First-principles data

r2SCAN run on Hf₀.₂₅Re₀.₇₅ (P6₃/mmc, hexagonal), randomly substituted solid solution (remark: The cell didn't keep the structure that is given, since the atoms of one kind of site moved 0.42 Å together, its atoms lie 0.40 Å (rms) from their sites and it was strained by 11%, so its values are those of a distorted form) finished: formation energy per atom = 0.0 eV per atom
r2SCAN run on Pd₁.₅Co₀.₅MnAl (Fm3̄m, cubic), randomly substituted solid solution finished: formation energy per atom = -0.6 eV per atom
r2SCAN run on Si₀.₂₆₂Sn₀.₇₃₈O₂ (P4₂/mnm, tetragonal), randomly substituted solid solution finished: formation energy per atom = -2.0 eV per atom
r2SCAN+U run on In₂V₀.₁₂₅Ti₀.₈₇₅O₅ (Pnma, orthorhombic), randomly substituted solid solution finished: formation energy per atom = -2.4 eV per atom
r2SCAN run on SrSn₀.₆₂₅Hf₀.₃₇₅O₃ (I4/mcm, tetragonal), randomly substituted solid solution (remark: The cell didn't keep the structure that is given, since the atoms of one kind of site moved 0.32 Å together, so its values are those of a distorted form) finished: formation energy per atom = -2.9 eV per atom
r2SCAN run on apatite-type Sr₅V₃O₁₂F finished: formation energy per atom = -3.2 eV per atom
r2SCAN+rVV10 run on cadmium gallium tin arsenide (CdGa₂SnAs₄) (I4̄2m, tetragonal) finished: formation energy per atom = -0.3 eV per atom
r2SCAN run on YSi₀.₂₆₇Ge₀.₇₃₃ (Cmcm, orthorhombic), randomly substituted solid solution finished: formation energy per atom = -1.0 eV per atom